According to LDA, the (11-20) surface of ScCuIn (space group P63/mmc) (9.0 Å film) has a mean density of states in a window of roughly ±0.2 eV centred on E_F of 0.914 states/eV per atom.
According to r2SCAN+D3(BJ), a neutral vacancy on the P sublattice (V_P) (site 5 of 8) in ordered Ga0.625Al0.375P (space group Cm, no. 8) (32 atoms per supercell) (remark: doubtful) has a total spin magnetic moment of the cell of 0.111 Bohr magnetons and a maximum spin magnetic moment on a single atom of 0.022 Bohr magnetons.